[HSE06] SrCo2N2 (I4/mcm), (100) surface, 9.0 Å film (remark: doubtful: it includes the strain energy of another functional's geometry): surface energy per unit area = 1.80 J/m2
[PBEsol] (010) tribarium tungstate surface (No. 12), 6.1 Å thick layer: theoretical smallest valence-to-conduction band gap at the same k-point = 2.664 eV
[HISS] CsNiBr3 (P63/mmc): largest on-site spin moment = 1.690 μB
[BEEF-vdW] In6Al2P5As3 (P1), Sn substituting for P (site 3 of 5), 1 in 10 (remark: doubtful: it includes the strain energy of another functional's geometry): substitution energy E_sub = 1.59 eV
[AM05] LuCu2O4 (lutetium copper oxide) (No. 88), neutral copper-on-lutetium antisite, pure-element reservoirs, 28-atom supercell (remark: doubtful: it includes the strain energy of another functional's geometry): formation energy E_f = 9.01 eV
[optB86b-vdW] HfPdAgAl intermetallic (No. 216), (110) surface, 9.1 Å thick layer: workfunction = 4.30 eV
[LDA] PbZnS2 (lead zinc sulfide) (No. 156), neutral vacancy on the lead sublattice (4-fold site), pure-element reservoirs, 32-atom supercell (remark: doubtful: it includes the strain energy of another functional's geometry): formation energy E_f = 2.24 eV
[SOGGA] PtPd4Bi intermetallic (No. 12), lead substitutional on bismuth, 1 out of 6: mean density of states in a window of roughly ±0.4 eV centred on EF = 0.843 states/eV per atom
[PBEsol] beta-hafnium molybdate (No. 15), selenium substitutional on oxygen (3-fold site), 1 out of 32: theoretical largest gap near EF = 1.564 eV, theoretical HOMO-LUMO gap = 1.564 eV
[HSE06] Pd2NiTe4 (palladium nickel telluride) (No. 12), (110) surface, 7.6 Å thick layer: mean density of states in a window of roughly ±0.2 eV centred on EF = 0.359 states/eV per atom
[HSE06] (101) ordered In0.5Ga0.5Te surface (No. 140), 5.2 Å thick layer: E_vac − E_VBM = 4.85 eV
[HISS] MgPt6Bi intermetallic (No. 123), neutral vacancy on the platinum sublattice (next to 4 Mg and 8 Pt), calculated in a cell of 32 atoms: mean density of states in a window of roughly ±0.4 eV centred on EF = 0.344 states/eV per atom